ferroelectric Pca2_1 Hf0.5Zr0.5O2(001) film sandwiched between O-terminated RuO2(100) electrodes under short-circuit conditions, 8 cation planes thick, ordered alloy, rutile RuO2 strained to fit the film, abrupt single-domain model, polarization counted from cubic fluorite, with 1 O added for each outermost cation at its top interface, polarized toward the top interface, at the interface that the polarization points toward; r²SCAN+rVV10 (remark: not checked against measurements; the film reconstructed here); areal density of contacts from the film's Hf to the electrode's Ru: 5.0 per nm²; shortest length of contacts from the film's Hf to the electrode's Ru: 3.30 Å; mean length of contacts from the film's Hf to the electrode's Ru: 3.47 Å